At the GGA-PBEsol level, ZnCd2F2Br4 (I4/mmm) shows a frequency of the highest optical mode at Γ in the computed cell of 481.5 1/cm. At the DFT-LDA level, NaLiTaVO₆ (R3) shows a frequency of the highest optical mode at Γ in the computed cell of 922.4 1/cm, a mixing enthalpy with respect to R3 Li₂TaVO₆ and R3 Na₂TaVO₆ of 16.19 meV/atom and a reciprocal of the direction-averaged inverse hole effective mass of 2.777 m₀. At the GGA-PBEsol level, Ca₄ClF₇ (P-43m) shows a frequency of the highest optical mode at Γ in the computed cell of 356.1 1/cm. According to GGA-PBEsol, WTeMo₂O₁₂ (Cm) has a frequency of the highest optical mode at Γ in the computed cell of 1017 1/cm. At the GGA-PBEsol level, Al₃GaO₆ (Cm) shows a frequency of the highest optical mode at Γ in the computed cell of 796.5 1/cm and a mixing enthalpy with respect to C2/m Ga₂O₃ and C2/m Al₂O₃ of 15.28 meV/atom. According to SevenNet-0 (machine-learned potential), K₂BiSbF₁₂ (Cmmm) has a frequency of the highest optical mode at Γ in the computed cell of 621.1 1/cm and a mixing enthalpy with respect to P42/mcm KBiF₆ and P42/mcm KSbF₆ of 0.764 meV/atom. At the GGA-PBEsol level, Ca₂HgSn (I4/mmm) shows a frequency of the highest optical mode at Γ in the computed cell of 180.6 1/cm. According to MACE-MPA-0 (machine-learned potential), K₃NaTeSO₈ (P3m1) has a frequency of the highest optical mode at Γ in the computed cell of 1061 1/cm. At the AM05 level, rock-salt BaS (Fm-3m) shows a frequency of the highest optical mode at Γ in the computed cell of 172.2 1/cm. According to MACE-MPA-0 (machine-learned potential), Ba₂Pb₂Zr₃NbO₁₂ (I4mm) has a frequency of the highest optical mode at Γ in the computed cell of 726.7 1/cm. At the optB88-vdW level, In₃GaPSb₃ (Pmm2) shows a frequency of the highest optical mode at Γ in the computed cell of 287.0 1/cm. According to GGA-PBEsol, NaLiNb₂O₆ (R3) has a frequency of the highest optical mode at Γ in the computed cell of 893.3 1/cm and a mixing enthalpy with respect to R3c LiNbO₃ and R3c NaNbO₃ of 16.66 meV/atom. According to GGA-PBEsol, Li₄Se₃S (P3m1) has a frequency of the highest optical mode at Γ in the computed cell of 343.8 1/cm and a mixing enthalpy with respect to P63/mmc LiS and P63/mmc LiSe of 8.679 meV/atom. At the PBE+D3 level, Zn₂Cd₂S₃Se (Amm2) shows a frequency of the highest optical mode at Γ in the computed cell of 304.3 1/cm. At the GGA-PBEsol level, Hg4Se3S (P-43m) shows a frequency of the highest optical mode at Γ in the computed cell of 235.8 1/cm and a mixing enthalpy with respect to F-43m HgS and F-43m HgSe of 3.558 meV/atom. According to GGA-PBEsol, cubic barium dichloride has a frequency of the highest optical mode at Γ in the computed cell of 190.2 1/cm.